Formula  Space group  Case  Method  Remark  Result
GaSbTe3  R3m, #160  2D sheet, 3 layers thick  PBEsol+D3  doubtful  WF 5.0 eV
KLi2PS4  I-42m  (100) surface, 16.3 Å film  HSE06@PBE  -  theoretical band gap 3.5 eV
NbW3Mo3 intermetallic  R3m, #160  neutral missing molybdenum atom (VMo) (next to 3 Mo, 3 Nb and 2 W), supercell size: 28 atoms, reference: pure elements  PBE  doubtful: it includes the strain energy of another functional's geometry  ΔEf 3.2 eV
SbAsF6  Pm  Ge substituting for As, 1 in 4  HSE06@PBE  -  theoretical largest energy gap near the Fermi level 2.918 eV; theoretical HOMO-LUMO energy gap ΔEHL 1.556 eV; net μ_spin per cell 1 μB; max. atomic spin moment ms 0.269 μB
copper cadmium tin oxide Cu2CdSnO4  P312, #149  neutral missing copper atom (VCu), 24 atoms/cell  PBE  doubtful  DOS near EF (about ±0.4 eV) 0.306 states/eV per atom
NiAl3  R-3m  -  PBEsol  -  DOS near EF (about ±0.2 eV) 0.313 states/eV per atom
TaSi  P63/mmc  -  PBEsol  doubtful  average electron speed at the Fermi level 3.871 10⁵ m/s
titanium cobalt silicide TiCoSi  Pnma, #62  (100) facet, 6.1 Å slab  r²SCAN  -  WF 4.7 eV
Ag2CuAl2 intermetallic  C2/m, #12  (001) facet, 9.3 Å slab  EAM (force field)  -  surface energy γ 1.2 J/m2
rock-salt ScN  Fm-3m, #225  (001) facet, 8.9 Å slab  r²SCAN  -  E_vac − E_VBM 3.6 eV
InBAsP  Pmn2_1, #31  (100) facet, 5.5 Å slab  HSE06@PBE  -  theoretical band gap 0.9 eV
scandium indium aluminum nitride Sc2InAlN4  Pmmm, #47  -  MACE-MPA-0 (machine-learned potential)  -  compression modulus 203 GPa
Cu6Ir3Pt intermetallic  P-6m2, #187  lead dopant on a platinum site (PbPt), 14.3% Pb-doped  r²SCAN  -  DOS near EF (about ±0.4 eV) 0.758 states/eV per atom
scheelite-type CaSeO4  -  (001) facet, 8.7 Å slab  PBE  -  theoretical band gap 3.0 eV
ordered Ge0.25Si0.75  P3m1, #156  -  PBE  -  unit cell dimension a 3.921 Å; cell length c 19.18 Å
Pt2Mo-type VNi2  Immm  (100) surface, 5.1 Å film  LDA  -  WF 4.6 eV